Computed values

1. amorphous InGaZnO4 (cooled at 270 K/ps), Ga atom (neighbours O at 1.88, 1.95, 1.99 and 1.99 Å; H at 1.68 Å; nearest metal Ga at 2.80 Å; 1.68 Å from the defect) at an O vacancy holding one H (charge -1; as H on metal; the missing O was bonded to 1 In, 1 Ga and 2 Zn; nearest metals Ga at 1.9 Å, In at 2.2 Å, Zn at 2.2 Å, Zn at 2.7 Å and Zn at 3.6 Å): LAK on r2SCAN geometries (remark: such values missed their lab check; a learned potential made the glass; it may ionize in a larger cell; metals trap two of the electrons, and in HSE06 such forms are almost never as stable as charge +1; the sign means little, as η is near 1) nuclear quadrupole coupling constant C_Q of ⁷¹Ga -7.8 MHz, EFG tensor asymmetry 0.95